Computed values

crystal	symmetry	functional	hole mass (harmonic mean over directions) [m_e]
BiCl12Cs4Ta	R-3m	DFT (r2SCAN)	3.258